HSE06 predicts that MgRh6Si4 (space group P-6m2) has a density of states within about 0.4 eV of the Fermi level of 0.266 states/eV per atom. HISS gives neutral B in an interstitial position (B<sub>i</sub>) in Mo<sub>2</sub>W<sub>2</sub>Ta<sub>3</sub>P<sub>7</sub> (space group P3m1) (supercell of 42 atoms) a density of states within about 0.4 eV of the Fermi level of 0.303 states/eV per atom. rev-vdW-DF2 predicts that BiSr<sub>4</sub>P<sub>2</sub> (space group I-42d) has a density of states within about 0.4 eV of the Fermi level of 0.784 states/eV per atom. r²SCAN+rVV10 gives Co replacing Si (Co<sub>Si</sub>) in vanadium disilicide (VSi<sub>2</sub>) (space group P3<sub>2</sub>12) (1 out of 18) a density of states within about 0.4 eV of the Fermi level of 0.522 states/eV per atom. MS-B86bl gives Li replacing Mg (Li<sub>Mg</sub>) in Al<sub>7</sub>Mg<sub>2</sub>Ba<sub>3</sub> (space group C2/m) (1 out of 6) a density of states within about 0.4 eV of the Fermi level of 0.432 states/eV per atom. TM gives the neutral point defect V_Ce in cubic CeAgCd₂ (space group Fm3̄m, no. 225) (32-atom supercell) a density of states within about 0.4 eV of the Fermi level of 1.082 states/eV per atom, a spin polarisation near the Fermi level of 43.48 %, a net spin moment of the cell of 6.844 μB and a largest spin moment on one atom of 0.899 μB. HSE06 gives Zn replacing Ni (Zn<sub>Ni</sub>) in Ni<sub>2</sub>LaMgSi<sub>2</sub> (space group C2/m) (1 out of 8) a density of states within about 0.4 eV of the Fermi level of 0.428 states/eV per atom. HSE06 gives S replacing Te (S<sub>Te</sub>) (site 1 of 2) in Sc<sub>8</sub>SiAs<sub>3</sub>Te<sub>4</sub> (space group R-3m) (1 out of 8) a density of states within about 0.4 eV of the Fermi level of 0.312 states/eV per atom. WC predicts that a neutral Hf vacancy (V<sub>Hf</sub>) (site 4 of 4) in Hf<sub>4</sub>CN<sub>3</sub> (space group C2/m) (supercell of 48 atoms) has a density of states within about 0.4 eV of the Fermi level of 0.232 states/eV per atom. r²SCAN+rVV10 gives a neutral Ni-on-Ag antisite (site 1 of 2) in PtNi2Ag3O6 (space group C2/m) (36-atom cell) a density of states within about 0.4 eV of the Fermi level of 0.324 states/eV per atom, a spin polarisation near the Fermi level of 60.19 %, a net spin moment of the cell of 11.14 μB and a largest spin moment on one atom of 1.494 μB. r2SCAN predicts that Mg replacing Al (Mg<sub>Al</sub>) in manganese aluminum (MnAl) (space group Pm-3m) (1 out of 16) has a density of states within about 0.4 eV of the Fermi level of 0.498 states/eV per atom, a spin polarisation near the Fermi level of -37.85 %, a net spin moment of the cell of 52.7 μB and a largest spin moment on one atom of 3.438 μB. rVV10 gives a neutral Zr vacancy (V<sub>Zr</sub>) in TaZr<sub>2</sub>Hf<sub>2</sub>S<sub>10</sub> (space group P-3m1) (supercell of 45 atoms) a density of states within about 0.4 eV of the Fermi level of 0.397 states/eV per atom. HSE06 gives Sn<sub>4</sub>Pt<sub>4</sub>Ba<sub>3</sub> (space group I-42m) a density of states within about 0.4 eV of the Fermi level of 0.546 states/eV per atom. optB86b-vdW gives MoVSe2Te2 (space group Pm) a density of states within about 0.4 eV of the Fermi level of 0.634 states/eV per atom, a spin polarisation near the Fermi level of -9.72 % and a largest spin moment on one atom of 0.465 μB. r²SCAN+D3(BJ) predicts that a neutral Se vacancy (V<sub>Se</sub>) (site 3 of 4) in Hf<sub>3</sub>Se<sub>4</sub>Te<sub>2</sub> (space group P3m1) (supercell of 36 atoms) has a density of states within about 0.4 eV of the Fermi level of 0.269 states/eV per atom. r²SCAN+rVV10+SOC gives neutral Ti on the W site (Ti<sub>W</sub>) in WTi<sub>2</sub> (space group I4/mmm) (supercell of 27 atoms) a density of states within about 0.4 eV of the Fermi level of 1.434 states/eV per atom. r2SCAN gives Pd replacing Ge (Pd<sub>Ge</sub>) in dinickel germanide (Ni<sub>2</sub>Ge) (space group P6<sub>3</sub>/mmc) (1 out of 12) a density of states within about 0.4 eV of the Fermi level of 0.602 states/eV per atom. LDA predicts that Cu4Al3 (space group R-3) has a density of states within about 0.4 eV of the Fermi level of 0.198 states/eV per atom. WC gives Mo replacing W (Mo<sub>W</sub>) (site 2 of 4) in Ni<sub>3</sub>W<sub>4</sub> (space group P1) (1 out of 16) a density of states within about 0.4 eV of the Fermi level of 0.907 states/eV per atom. PBEsol gives Pt<sub>6</sub>Hf<sub>4</sub>Cd<sub>3</sub>Mg (space group Pm) (remark: doubtful: it relaxed to a cell whose proportions differ from the given one's by over 8%) a density of states within about 0.4 eV of the Fermi level of 0.461 states/eV per atom and an energy of mixing from Mg2Hf2Pt3 and Cd2Hf2Pt3 in the R3m structure of 6.863 meV/atom. r²SCAN+rVV10 predicts that a neutral Ni vacancy (13-fold site) in Ni5Si2 (space group Cccm) (28-atom cell) has a density of states within about 0.4 eV of the Fermi level of 0.556 states/eV per atom. PBEsol predicts that S substituting for C (site 6 of 6) in Ge3Si5C6 (space group P1) (1 in 12) has a density of states within about 0.4 eV of the Fermi level of 0.176 states/eV per atom. WC predicts that Sc3Ir2NiSn3 (space group P-62m) (remark: doubtful) has a density of states within about 0.4 eV of the Fermi level of 0.323 states/eV per atom. optB88-vdW gives a neutral Se vacancy (V<sub>Se</sub>) (site 8 of 8) in Mo<sub>2</sub>WTaSe<sub>8</sub> (space group Cm) (supercell of 24 atoms) a density of states within about 0.4 eV of the Fermi level of 0.207 states/eV per atom. r2SCAN gives Pt<sub>2</sub>IrZr (space group P4/mmm) a density of states within about 0.4 eV of the Fermi level of 0.519 states/eV per atom. PBEsol gives a neutral Ba vacancy in BaCaIr2N2 (space group P-4m2) (24-atom cell) (remark: doubtful) a density of states within about 0.4 eV of the Fermi level of 0.483 states/eV per atom. HSE12s predicts that Sn<sub>7</sub>Ru<sub>2</sub>La<sub>3</sub> (space group P2/m) has a density of states within about 0.4 eV of the Fermi level of 0.503 states/eV per atom. PBEsol gives InLa<sub>2</sub> (space group Pnma) a density of states within about 0.4 eV of the Fermi level of 1.197 states/eV per atom. PBEsol predicts that neutral Mo on the Ga site (Mo<sub>Ga</sub>) in GaMnMoC (space group P6<sub>3</sub>mc) (supercell of 32 atoms) has a density of states within about 0.4 eV of the Fermi level of 0.615 states/eV per atom, a spin polarisation near the Fermi level of -16.51 %, a net spin moment of the cell of 12.7 μB and a largest spin moment on one atom of 1.735 μB. r2SCAN gives neutral Ga on the Al site (Ga<sub>Al</sub>) in AlGaRu<sub>4</sub>Sc<sub>2</sub> (space group P4/mmm) (supercell of 32 atoms) a density of states within about 0.4 eV of the Fermi level of 0.961 states/eV per atom. HSE06 predicts that a neutral Ir vacancy (V<sub>Ir</sub>) in Ir<sub>2</sub>SrSi<sub>2</sub> (space group I4/mmm) (supercell of 25 atoms) has a density of states within about 0.4 eV of the Fermi level of 0.231 states/eV per atom. PBEsol predicts that Sn<sub>3</sub>Cu<sub>2</sub>AuPd<sub>6</sub> (space group Pmmm) has a density of states within about 0.4 eV of the Fermi level of 0.433 states/eV per atom.